underdense amorphous InGaZnO4 of density 4.75 g/cm³, Zn atom (bonded to 3 O at 1.88 to 1.93 Å), defect-free quenched configuration #6; LAK on r2SCAN geometries (remark: such values missed their lab check; a learned potential made the glass); C_Q(⁶⁷Zn): 53.3 MHz